a 2-atom Ni cluster on bare MgO(100), lowest form found, unreacted with the surface / HSE06+D3(BJ)//r2SCAN+rVV10 (remark: the same calculation in r2SCAN+rVV10 missed its lab check; the program warned about an electronic state) / energy gain per atom on clustering of isolated adatoms (positive if clustering is favourable) 0.72 eV / reaction energy for cluster(N) → cluster(N−1) + isolated adatom, all adsorbed 1.44 eV
K–Kr pair (neutral atoms, isolated), pair energy minus the sum of the isolated-atom energies, lowest state found / scalar-relativistic PBE0 (remark: not checked against measurements) / energy relative to the separated atoms at R = 2 Å 5.569 eV / energy relative to the separated atoms at R = 2.2 Å 2.873 eV / energy relative to the separated atoms at R = 2.4 Å 1.472 eV / energy relative to the separated atoms at R = 2.6 Å 0.759 eV / energy relative to the separated atoms at R = 2.8 Å 0.400 eV / energy relative to the separated atoms at R = 3 Å 0.220 eV
perovskite-structured KNbO₃, R3m, relaxed at zero stress, pseudocubic axes a ≤ b ≤ c, monodomain, mechanically clamped response at 0 K / LDA (remark: the same calculation in r2SCAN+rVV10 missed its lab check; the cell is polar, so this may be a frozen ferroelectric's response; one mode may be slightly unstable) / zero-frequency relative permittivity along a 80.2 / total (electronic + ionic) dielectric constant along b 80.2 / static relative permittivity along the c axis 75.1
methylated amorphous SiO₂ with 2.8 × 10¹⁴ Si-CH₃/cm² and 1.4 × 10¹⁴ OH/cm² (SiOCH model), reaction C4H12NSi* + NH3 → C4H14N2Si + H* at a full inhibitor layer of bis(dimethylamino)dimethylsilane (bound by SiMe2(NMe2)2 + H* → SiC4H12N* + C2H7N; 0.7 per nm²), 1.45 nm² periodic slab, gas held at 10 Pa / transition-state theory on optB88-vdW//r2SCAN+rVV10 (remark: r2SCAN+rVV10 missed its lab check on layers' densities and losses; one patch of a glass that a learned potential made; the slab may have a lower form) / log10(r_net / s⁻¹) per site at 150 °C, competing reactions neglected -13.7 / log10(r_net / s⁻¹) per site at 250 °C, competing reactions neglected -11.1 / log10(r_net / s⁻¹) per site at 350 °C, competing reactions neglected -9.3 / log10(r_net / s⁻¹) per site at 450 °C, competing reactions neglected -8.0
one tungsten atom incorporated in delta-phase Ni₂Si at the silicon lattice site 3.1 Å below the (100) surface terminated by nickel, cell edges b₀ < a₀ < c₀ / BEEF-vdW on rescaled rev-vdW-DF2 geometries (remark: the same calculation in rev-vdW-DF2 missed its lab check on pure metals; the clean slab may be magnetic) / substitution energy of W for Si relative to bulk W and bulk Si 2.82 eV
an interstitial O2 molecule in amorphous InGaZnO4 of low density (5.24 g/cm³), at a site beside a void where it rests at charge 0 as a triplet O2 molecule, with O bonded to no metal, and O bonded to no metal, Fermi level at the conduction band minimum, against O2 gas / DD-PBE0 (remark: a learned potential made the glass; not checked against measurements, and a related check on crystals missed; without dispersion; one site in one model; includes a lasting rearrangement of the glass) / ΔEf (charge -1) -1.00 eV / ΔEf (charge -2) -1.67 eV
cubic ruthenium monosilicide (Pm3̄m, No. 221), free-standing 0.42 nm thick (111) film, 5 atomic planes, both outermost planes Si, [101̄] transport at 300 K / r²SCAN (remark: not checked against measurements) / G_ball/W 4.73 G₀/nm / ballistic Landauer conductance per cross-sectional area G/A 0.871 ×10¹⁵ S/m² / (G_bal/A)/(G_bal/A)_bulk 2.02 / (σ/τ)/(σ/τ)_bulk at equal constant τ 1.26
the reaction cyclo[CH2CH2CHCHCH]* → CpH* + H* on Al/Sc-terminated Al3Sc(111) / RPBE//rev-vdW-DF2 / activation energy (Ea) relative to the adsorbed reactant state 0.64 eV